HfPd4Al3 [R-3m], -1% (0001) biaxial strain | MS-B86bl | DOS near EF (about ±0.2 eV) 0.478 states/eV per atom
Ag3Cu2NiIn2 [R3m], P = 10 GPa | PBEsol | DOS near EF (about ±0.2 eV) 0.288 states/eV per atom
BaNiCu2 [R3m], under biaxial strain of +2% in the (0001) plane, other dimensions fixed | LDA | DOS near EF (about ±0.2 eV) 0.564 states/eV per atom | mean Fermi velocity ⟨vF⟩ 4.928 10⁵ m/s
Pt2In [P6_3/mmc], under biaxial strain of +2% in the (0001) plane, other dimensions fixed | MS0 | DOS near EF (about ±0.2 eV) 0.379 states/eV per atom | elastic strain energy 20.04 meV per atom | mean in-plane stress σ∥ (positive = tensile) 9.187 GPa
AlCu5 [P2/m], at the lattice parameters of NiCu5 | HSE12s | DOS near EF (about ±0.2 eV) 0.220 states/eV per atom
Zr3O [R-3c], ε = +2.25% along [11-20], all other strain components zero | HSE06 | DOS near EF (about ±0.2 eV) 0.269 states/eV per atom | elastic strain energy 6.304 meV per atom | uniaxial stress σ (positive in tension) 4.982 GPa
Sn3Se4Te2 [P-6m2] | rSCAN (remark: doubtful) | DOS near EF (about ±0.2 eV) 0.413 states/eV per atom
Hf2TiW3C2 [P3m1] | PBEsol | DOS near EF (about ±0.2 eV) 0.935 states/eV per atom
In4SbSe3 [I4/mmm], +0.5% (001) biaxial strain | PBEsol | DOS near EF (about ±0.2 eV) 0.362 states/eV per atom | elastic strain energy 0.394 meV per atom | mean in-plane stress σ∥ (positive = tensile) 0.591 GPa
ThCr2Si2-type BaPd2As2 [I4/mmm], P = 4.5 GPa | LDA | DOS near EF (about ±0.2 eV) 0.407 states/eV per atom
LaAu5 [P6/mmm], on the lattice of PuAu5 | SCAN+rVV10 | DOS near EF (about ±0.2 eV) 0.446 states/eV per atom
HfTe [P4/nmm], +2.4% (001) biaxial strain | rSCAN | DOS near EF (about ±0.2 eV) 0.550 states/eV per atom | mean Fermi velocity ⟨vF⟩ 3.248 10⁵ m/s
Li4IrAuIn2 [P-6m2], at the lattice parameters of Mg4IrAuIn2 | vdW-DF-cx (remark: doubtful) | DOS near EF (about ±0.2 eV) 0.512 states/eV per atom
Mg4Pd3Zn [R-3m] | optB88-vdW | DOS near EF (about ±0.2 eV) 0.342 states/eV per atom
NbRu4Al3 [Cmmm] | LDA | DOS near EF (about ±0.2 eV) 0.487 states/eV per atom
B19 MoRh [Pmma] | LAK | DOS near EF (about ±0.2 eV) 0.782 states/eV per atom | mean Fermi velocity ⟨vF⟩ 5.227 10⁵ m/s
MnRh2In [P4/mmm], -1% (001) biaxial strain | HSE06 | DOS near EF (about ±0.2 eV) 0.189 states/eV per atom | spin polarization around the Fermi energy -15.13 % | maximum local spin moment 4.296 Bohr magnetons | elastic strain energy 2.573 meV per atom | mean in-plane stress σ∥ (positive = tensile) -2.698 GPa
Mn3Co4Pt [P-4m2], sheared by +3% between the [100] and [001] axes | PBEsol (remark: doubtful) | DOS near EF (about ±0.2 eV) 1.090 states/eV per atom | spin polarization around the Fermi energy -41.02 % | elastic strain energy 8.153 meV per atom | shear component of the stress tensor 5.239 GPa
Al5WCo4 [P4/mmm] | LDA | DOS near EF (about ±0.2 eV) 0.624 states/eV per atom
ZrGe2 [P6/mmm] | HSE06 | DOS near EF (about ±0.2 eV) 0.472 states/eV per atom | mean Fermi velocity ⟨vF⟩ 7.994 10⁵ m/s
Hf2NiSi2 [C2/m] | HSE12s | DOS near EF (about ±0.2 eV) 0.406 states/eV per atom
CoNiSi2 [P2_1], under biaxial strain of +3.6% in the (010) plane, other dimensions fixed | r2SCAN (remark: doubtful: the average over energy may be far from the value at the Fermi level itself, and can even change the other way) | DOS near EF (about ±0.2 eV) 0.414 states/eV per atom
MnCo3Pd2Ni2 [P-4m2] | MS-B86bl | DOS near EF (about ±0.2 eV) 0.558 states/eV per atom | spin polarization around the Fermi energy -45.31 % | maximum local spin moment 3.658 Bohr magnetons
Sc4NiAu2Ga [R-3m] | AM05 | DOS near EF (about ±0.2 eV) 0.713 states/eV per atom
ScPt6Ag [P4/mmm], -0.8% (001) biaxial strain | r²SCAN-L | DOS near EF (about ±0.2 eV) 0.970 states/eV per atom | elastic strain energy 1.794 meV per atom | mean in-plane stress σ∥ (positive = tensile) -2.031 GPa
W3Si2 [P4/mbm], -2% (001) biaxial strain | PBEsol | DOS near EF (about ±0.2 eV) 0.504 states/eV per atom | mean in-plane stress σ∥ (positive = tensile) -6.871 GPa
VWIn [P3m1] | PBEsol | DOS near EF (about ±0.2 eV) 0.312 states/eV per atom | mean Fermi velocity ⟨vF⟩ 4.653 10⁵ m/s
1T-VSe2, P = 0.5 GPa | rVV10 | DOS near EF (about ±0.2 eV) 0.543 states/eV per atom | mean Fermi velocity ⟨vF⟩ 2.865 10⁵ m/s | spin polarization around the Fermi energy 5.71 % | Voigt–Reuss–Hill shear modulus 25.04 GPa | Young's modulus (Voigt–Reuss–Hill average) 62.53 GPa | stiffness matrix element C11 105.3 GPa
Ti4TaC5 [I4/m] | HSEsol+SOC | DOS near EF (about ±0.2 eV) 0.156 states/eV per atom
V2WMn2 [R-3m] | r²SCAN+SOC | DOS near EF (about ±0.2 eV) 0.833 states/eV per atom
ordered FeSn0.5Si0.5 [P4/mmm], at the lattice parameters of Fe2GaSi | PBEsol+SOC | DOS near EF (about ±0.2 eV) 0.371 states/eV per atom
CaAg6Ge2 [P4/mmm], -1% (001) biaxial strain | PBEsol | DOS near EF (about ±0.2 eV) 0.293 states/eV per atom | elastic strain energy 1.083 meV per atom | mean in-plane stress σ∥ (positive = tensile) -0.846 GPa